First-principles data

HSE06 predicts that interstitial O near the interface of SiO2 on the polar faces of Al0.25Ga0.75N (5.1 Å into the Al0.25Ga0.75N from interface 2, the N face, (000-1), of Al0.25Ga0.75N against SiO2, bonded to 2 Al + 2 Ga at charge +2, bonded to 3 Al at charge -2) (remark: one site in one model; not converged with the cell's size; this method missed its lab check) has an E(0/-2) − EV, with EV of Al0.25Ga0.75N of 2.69 eV, a CTL (0/-2) depth below the Al0.25Ga0.75N CBM of 1.03 eV, a (0/-2) charge transition level above the VBM of amorphous SiO2 of 3.64 eV and a thermodynamic transition level (0/-2), energy below the conduction band minimum of amorphous SiO2 of 3.83 eV.